Calculated properties

When LaAuZn2Si (space group #44) (at the lattice parameters of LaAuZn2Ge) is calculated with PBEsol+SOC, the DOS within ~0.2 eV of EF is 0.368 states/eV per atom.
When V2CP2 (space group #12) is calculated with vdW-DF3-opt2, the DOS within ~0.2 eV of EF is 0.410 states/eV per atom.